First-principles data

amorphous In-Ga-Zn-O (In:Ga:Zn = 3:1:2), O atom (bonded to 3 In and 1 Zn; 2.26 Å from the defect) at interstitial H (charge -1; as a hydroxyl; nearest metals Zn at 2.3 Å, In at 2.4 Å, In at 2.7 Å, In at 2.8 Å and In at 3.0 Å) by LAK on r²SCAN geometries (remark: such values missed their lab check; a learned potential made the glass; metals trap two of the electrons, and in HSE06 such forms are almost never as stable as charge +1; includes a lasting rearrangement of the glass) → C_Q (e²qQ/h) of ¹⁷O 1.15 MHz
amorphous In-Ga-Zn oxide (In:Ga:Zn = 2:1:1), O atom (bonded to 1 In and 2 Ga; 3.08 Å from the defect) at an O vacancy (charge 0; the missing O was bonded to 1 In, 1 Ga and 2 Zn; nearest metals In at 1.5 Å, Ga at 1.8 Å, Zn at 1.8 Å, Zn at 2.8 Å and Ga at 3.7 Å) by r2SCAN (remark: such values missed their lab check; a learned potential made the glass) → C_Q (e²qQ/h) of ¹⁷O 5.60 MHz, quadrupolar asymmetry parameter η$_{Q}$ 0.20
amorphous InZnO_x (In/Zn = 1/3), O atom (bonded to 1 In and 3 Zn; 2.64 Å from the defect) at an O vacancy holding one H (charge -1; as H on metal; the missing O was bonded to 1 In and 3 Zn; nearest metals Zn at 2.0 Å, Zn at 2.1 Å, Zn at 2.4 Å, In at 2.5 Å and Zn at 3.1 Å) by HSE06 on r²SCAN geometries (remark: such values missed their lab check; a learned potential made the glass; it may ionize in a larger cell; metals trap two of the electrons, and in HSE06 such forms are almost never as stable as charge +1; includes a lasting rearrangement of the glass) → C_Q (e²qQ/h) of ¹⁷O 5.00 MHz
amorphous GaZnO_x (Ga/Zn = 1/5), O atom (bonded to 1 Ga and 2 Zn; 3.10 Å from the defect) at an O vacancy (charge 0; the missing O was bonded to 1 Ga and 2 Zn; nearest metals Ga at 1.6 Å, Zn at 1.7 Å, Zn at 2.4 Å, Zn at 2.8 Å and Zn at 2.8 Å) by r2SCAN (remark: such values missed their lab check; a learned potential made the glass) → C_Q (e²qQ/h) of ¹⁷O -4.16 MHz, quadrupolar asymmetry parameter η$_{Q}$ 0.84
amorphous In-Ga oxide (In:Ga = 1:2), O atom (bonded to 2 In and 1 Ga at 1.81 to 2.20 Å), defect-free, quenched sample 1 by LAK on r²SCAN geometries (remark: such values missed their lab check; a learned potential made the glass) → C_Q (e²qQ/h) of ¹⁷O 6.04 MHz
amorphous InGaZnO4, O atom (bonded to 1 In, 2 Ga and 1 Zn; 3.55 Å from the defect) at an O vacancy (charge 0; the missing O was bonded to 2 In, 1 Ga and 1 Zn; nearest metals In at 1.9 Å, Zn at 2.0 Å, Ga at 2.0 Å, In at 2.1 Å and Zn at 3.3 Å) by r2SCAN (remark: such values missed their lab check; a learned potential made the glass) → C_Q (e²qQ/h) of ¹⁷O -2.42 MHz, quadrupolar asymmetry parameter η$_{Q}$ 0.76
amorphous In-Ga-Zn oxide (In:Ga:Zn = 5:1:6), O atom (neighbours Zn at 1.94 Å (which has 5 O), In at 2.04 Å (6 O), In at 2.18 Å (4 O); 3.98 Å from the defect) at an O vacancy (charge 0; the missing O was bonded to 2 In, 1 Ga and 1 Zn; nearest metals Ga at 1.6 Å, In at 1.8 Å, Zn at 2.3 Å, In at 2.7 Å and In at 3.5 Å) by HSE06 on r²SCAN geometries (remark: such values missed their lab check; a learned potential made the glass) → C_Q (e²qQ/h) of ¹⁷O 3.92 MHz, quadrupolar asymmetry parameter η$_{Q}$ 0.70
amorphous In-Ga-Zn oxide (In:Ga:Zn = 4:2:3), O atom (bonded to 3 In and 1 Ga; 2.93 Å from the defect) at an O vacancy holding one H (charge +1; as H on metal; the missing O was bonded to 2 In and 1 Ga; nearest metals Ga at 1.6 Å, In at 2.1 Å, In at 2.9 Å, In at 3.1 Å and Ga at 3.2 Å) by LAK on r²SCAN geometries (remark: such values missed their lab check; a learned potential made the glass) → C_Q (e²qQ/h) of ¹⁷O -2.72 MHz